compound & system & method & remark & gas-phase ΔE$_{el}$ part of the activation Gibbs energy at 25 °C [kJ mol⁻¹] & implicit solvation term in ΔG‡ (25 °C) [kJ mol⁻¹] & ΔZPE term of the free-energy barrier ΔG‡ at 25 °C [kJ mol⁻¹] & thermal enthalpy component of the free energy barrier at 25 °C [kJ mol⁻¹] & −TΔS contribution to ΔG‡ at 25 °C [kJ mol⁻¹] \\
\hline
HF/H$_{3}$PO$_{4}$ attack on the Si–O bond of Si(NH$_{2}$)$_{2}$(OH)–OSiH$_{3}$ (SiON cluster model) in water & associative route in 1 M pre-associated etchant with 3 extra explicit solvent waters & ωB97M-V/SMD//B3LYP-D4 & this method missed its lab check; probably overstates the barrier, as another protonated group would leave first & 162.5 & -105.4 & 2.7 & -3.1 & 5.4 \\
the aqueous cleavage of the Si-C bond of SiF3-C6H5 (a cluster model of a low-k film, as made or after a plasma) by F⁻ & 3 further explicit waters, etchant at 1 mol/L, associative path & ωB97M-V/SMD//B3LYP-D4 & this method missed its lab check & 135.8 & -16.3 & -8.0 & -5.1 & 11.1 \\
the aqueous oxidation of the Si-Si bond of SiHF-Si on an edge of a ten-atom cage cut from silicon and capped with H, as on a (100) face (a cluster model of silicon) by H2O2 with NH3 & 3 further explicit waters, etchant at 1 mol/L, its parts already together, multistep oxidation & ωB97M-V/SMD//B3LYP-D4 & this method missed its lab check & 15.1 & 24.2 & -9.3 & 1.6 & -6.0 \\
reaction of H$_{3}$PO$_{4}$ with Y(OH)F(H$_{2}$O)–OY(OH)$_{2}$(H$_{2}$O) (model compound for Y$_{2}$O$_{3}$) that cleaves the Y–O linkage in aqueous solution & 1 M etchant, 3 more waters treated explicitly, bond from the metal to the incoming group forms first & ωB97M-V/SMD//B3LYP-D4 & this method missed its lab check; the vibrations don't confirm a saddle; the metal has fewer neighbors than in many solids, so may react far more easily than its film; the metal may hold too few waters; ωB97M-V's barriers on metals are below measured ones; forms with a further bridge, which can be much lower, were left out & 155.9 & -129.2 & 7.9 & -5.1 & 11.2 \\